First-principles data

Q: What does DFT (r2SCAN) give for Y10Ga3Si3 (space group P-62m)?
A: The formation energy is -0.69 eV/atom.

Task: estimate the DFT (r2SCAN) result for HfTi3Fe2 (space group P4/mmm).
Answer: formation energy -0.09 eV/atom

Q: What does DFT (r2SCAN) give for Zr2Pd3Ga4 (space group Cmce)?
A: The formation energy is -0.70 eV/atom.

Q: What does r2SCAN+U+rVV10 give for KMnCl4 (space group C2/c)?
A: The formation energy is -1.59 eV/atom.

Task: estimate the r2SCAN+rVV10 result for LiBr3 (space group R-3m).
Answer: formation energy -0.83 eV/atom

Task: estimate the DFT (r2SCAN) result for MoRu5Si4 (space group P4/mmm).
Answer: formation energy -0.55 eV/atom

Task: estimate the r2SCAN+rVV10 result for K2LiGdCl6 (space group Fm-3m).
Answer: formation energy -2.41 eV/atom

Q: What does DFT (r2SCAN) give for Ag2V2O7 (space group Fdd2)?
A: The formation energy is -1.62 eV/atom.

Q: What does DFT (r2SCAN) give for InNbB2O6 (space group Pmn21)?
A: The formation energy is -2.43 eV/atom.

Q: What does DFT (r2SCAN) give for Y5Sn3Se (space group P63/mcm)?
A: The formation energy is -1.20 eV/atom.

Task: estimate the r2SCAN+rVV10 result for Cs3Ce3PuSe8 (space group R-3m).
Answer: formation energy -1.94 eV/atom

Q: What does DFT (r2SCAN) give for YbSb2S4 (space group Pnma)?
A: The formation energy is -0.87 eV/atom.